formula, space group, system, theory, result
Ni₃PdLaB, "P6/mmm, no. 191", "neutral La vacancy (6-fold site), 36 atoms/cell", r2SCAN, density of states within about 0.4 eV of the Fermi level 0.418 states/eV per atom
Mn₂Ge, "P6₃/mmc, no. 194", "Ga substituting for Ge, substitution level 1/12", r2SCAN, density of states within about 0.4 eV of the Fermi level 0.579 states/eV per atom; spin polarisation near the Fermi level -24.04 %; net spin moment of the cell 76.93 μB; largest spin moment on one atom 3.445 μB